First-principles data

The Si-Sc pair (Si_Hf–Sc_Hf) in o-HfO2 [Pca2_1] (charge 0, spin 1/2, about C1 symmetry, nucleus: Hf with 7 O at 2.03 to 2.29 Å, 4.77 Å from the atom with the most spin) was studied in DFT-HSE06 (remark: a lower, rearranged state exists; the electron may be partly the host's own), where its Voronoi atomic spin population ρ equals 0.000 electrons.

A vanadium substitutional on Si in zinc-blende Si0.5Ge0.5 (an ordered alloy, charge -1, spin 1, about Td symmetry, nucleus: V with 4 Ge at 2.47 Å, part of the defect and with the most spin) was studied in DFT-HSE06, where its Voronoi atomic spin population ρ equals 2.306 electrons, its net s-electron spin within the atom's projector augmented-wave sphere equals 0.025 electrons and its integrated d spin density inside the atomic PAW sphere equals 2.089 electrons.

The Si-Si pair (Si_C–Si_C) in 4H-SiC [P6_3mc] (4H polytype, charge +1, spin 1/2, on the hexagonal site of C and the hexagonal site of C, about Cs symmetry, nucleus: Si with 2 C at 1.81 Å and 2 Si at 2.17 Å, 2.17 Å from the atom with the most spin) was studied in DFT-HSE06, where its Voronoi atomic spin population ρ equals 0.139 electrons, its net s-electron spin within the atom's projector augmented-wave sphere equals 0.004 electrons, its local p-channel spin population (PAW-sphere projection) equals 0.073 electrons and its integrated d spin density inside the atomic PAW sphere equals 0.009 electrons.

An Ir substitutional on Ti (Ir_Ti) in rutile TiO2 [P4_2/mnm] (charge +3, spin 1, about D2h symmetry, nucleus: Ti with 6 O at 1.91 to 2.09 Å, 3.65 Å from the atom with the most spin, mean of 4 alike) was studied in DFT-HSE06 (remark: the ground state is unsure), where its Voronoi atomic spin population ρ equals -0.002 electrons and its integrated d spin density inside the atomic PAW sphere equals -0.003 electrons.

The vacancy-Si pair (V_Ga–Si_Ga) in GaAs (charge 0, spin 1, about C1 symmetry, nucleus: Si with 4 As at 2.36 to 2.40 Å, part of the defect, 6.11 Å from the atom with the most spin) was studied in DFT-HSE06 (remark: the ground state is unsure), where its Voronoi atomic spin population ρ equals 0.007 electrons, its local p-channel spin population (PAW-sphere projection) equals 0.002 electrons and its integrated d spin density inside the atomic PAW sphere equals 0.001 electrons.

The Cl-C pair (Cl_O–C_O) in monoclinic ZrO2 [P2_1/c] (charge -2, spin 1/2, on the O site with 4 Zr at a mean 2.21 Å and the O site with 3 Zr at a mean 2.09 Å, about C1 symmetry, nucleus: Zr with 6 O at 2.11 to 2.28 Å and 1 Cl at 2.41 Å, with the most spin) was studied in DD-PBE0 on HSE06 geometries, where its Voronoi atomic spin population ρ equals 0.376 electrons.

A Bi substitutional on Si (Bi_Si) in sinoite (Si2N2O) (charge -2, spin 1/2, about C1 symmetry, nucleus: Si with 1 O at 1.63 Å and 3 N at 1.64 to 1.79 Å, 2.95 Å from the atom with the most spin) was studied in r²SCAN on HSE06 geometries (remark: this charge is never the stable one), where its Voronoi atomic spin population ρ equals 0.006 electrons.

Within DFT-HSE06, the F-F pair (F_N–F_N) in GaN (charge +1, spin 1/2, about C1 symmetry, nucleus: F with 2 Ga at 1.94 to 2.02 Å and 1 F at 2.22 Å, part of the defect, 4.18 Å from the atom with the most spin) (remark: this charge is never the stable one) is found to have a Voronoi atomic spin population ρ of 0.001 electrons.

A Nb substitutional on Si (Nb_Si) in beta-Si3N4 (charge -1, spin 1, about Cs symmetry, nucleus: Si with 4 N at 1.69 to 1.75 Å, 3.34 Å from the atom with the most spin, mean of 2 alike) was studied in DD-PBE0 on HSE06 geometries, where its Voronoi atomic spin population ρ equals 0.010 electrons.

The O-Si pair (O_i–Si_Hf) in ordered Hf0.5Zr0.5O2 [Pc] (polar orthorhombic phase, Hf and Zr in alternate (001) planes, charge +1, spin 1/2, about C1 symmetry, nucleus: Hf with 7 O at 2.02 to 2.28 Å, 3.1 Å from the atom with the most spin) was studied in DFT-HSE06 (remark: this charge is never the stable one), where its Voronoi atomic spin population ρ equals 0.009 electrons, its local p-channel spin population (PAW-sphere projection) equals 0.002 electrons and its integrated d spin density inside the atomic PAW sphere equals 0.005 electrons.

Within DFT-HSE06, the vacancy-N pair (V_O–N_O) in A-La2O3 (charge 0, spin 1/2, on the O site with 6 La at a mean 2.73 Å and the O site with 4 La at a mean 2.39 Å, about Cs symmetry, nucleus: La with 6 O at 2.36 to 2.85 Å and 1 N at 2.41 Å, 5.49 Å from the atom with the most spin) is found to have a Voronoi atomic spin population ρ of 0.001 electrons and an integrated d spin density inside the atomic PAW sphere of 0.001 electrons.

Mg on Si's site next to Sn on Si's site in alpha-quartz SiO2 [P3221] (charge -1, spin 1/2, about C1 symmetry, nucleus: Sn with 4 O at 1.90 to 1.93 Å, part of the defect, 1.93 Å from the atom with the most spin) was studied in PBEsol on HSE06 geometries (remark: HSE06, which gave the structure, may spread the hole too far), where its Voronoi atomic spin population ρ equals -0.003 electrons.

A Mn substitutional on Ti (Mn_Ti) in tetragonal TiSrO3 (charge 0, spin 3/2, about C1 symmetry, nucleus: Ti with 6 O at 1.87 to 2.04 Å, 3.87 Å from the atom with the most spin, mean of 3 alike) was studied in DD-PBE0 on HSE06 geometries (remark: some of the distortion may be the host's own; its structure isn't quite that of the measured centre), where its Voronoi atomic spin population ρ equals 0.001 electrons.

Within DD-PBE0 on HSE06 geometries, the vacancy-Al pair (V_O–Al_Si) in zircon-type HfSiO4 (charge 0, spin 1/2, about Cs symmetry, nucleus: Hf with 7 O at 2.06 to 2.21 Å, 3.05 Å from the atom with the most spin) is found to have a Voronoi atomic spin population ρ of 0.088 electrons.

A vacancy of Si next to interstitial Li in diamond cubic Si [Fd-3m] (charge +1, spin 1, about C3v symmetry, nucleus: Si with 3 Si at 2.32 to 2.35 Å and 1 Li at 2.48 Å, with the most spin, mean of 3 alike) was studied in DD-PBE0 on HSE06 geometries, where its Voronoi atomic spin population ρ equals 0.316 electrons.

Sn on Ga's site next to a vacancy of Ga in β-Ga2O3 [C2/m] (charge 0, spin 1, on the Ga site with 4 O at a mean 1.84 Å and the Ga site with 4 O at a mean 1.84 Å, about C2h symmetry, nucleus: Sn with 6 O at 2.03 to 2.06 Å, part of the defect, 3.68 Å from the atom with the most spin) was studied in DD-PBE0 on HSE06 geometries, where its Voronoi atomic spin population ρ equals -0.001 electrons.